Computed values

[TASK] P_In defect near the interface between Al2O3 and In-terminated InP(001), d = 0.4 Å from interface 1 on the InP side, upper InP (001) face with cation termination contacting Al2O3, 3×O + 2×P coordination (remark: one site in one model; includes a wider rearrangement of the stack; a charge may be bound only by the small cell; the same calculation in HSE06 missed its lab check): transition level above valence band of InP (+2/0) = 1.14 eV